First-principles data

compound  system  theory  remark  core-level C 1s binding-energy shift (relative to C bonded to 2 H, N and C in gaseous Hf(NEt2)4) [eV]  initial-state part of the C 1s shift (relative to C bonded to 2 H, N and C in gaseous Hf(NEt2)4) [eV]  final-state (screening) part of the C 1s shift (relative to C bonded to 2 H, N and C in gaseous Hf(NEt2)4) [eV]
low-cristobalite SiO<sub>2</sub> (101) facet terminated by single silanols at 4.9/nm²  C atom (in C16H41HfN4; bonded to 2 H, N and C; one of 8 alike) of reacted Hf(NEt2)4 (turned into C16H41HfN4 (with H from the slab, on O)), at a coverage of 0.61/nm²  r2SCAN ΔSCF on r2SCAN+rVV10 geometries  not checked against measurements; other products may be lower  -0.18  0.36  -0.54